{"compound": "α-quartz germanium dioxide", "system": "vacancy-vacancy pair (Vac_O–Vac_O), charge +2, atom: Ge with 2 O at 1.80 to 1.83 Å, 1.3 Å from the defect", "method": "r2SCAN ΔSCF", "remark": "such values missed their lab check", "final-state (screening) part of the Ge 2p shift (relative to the perfect crystal) [eV]": 0.12}
{"compound": "F-substituted α-Ga₂O₃ (R-3c, 1.04% F on the O site, 6.5×10²⁰ cm⁻³)", "system": "without spin-orbit coupling, periodic arrangement of neutral dopant atoms, undoped bulk r2SCAN cell dimensions", "method": "LAK on r2SCAN geometries", "remark": "not checked against measurements", "Fermi level above the conduction band edge [eV]": 0.862}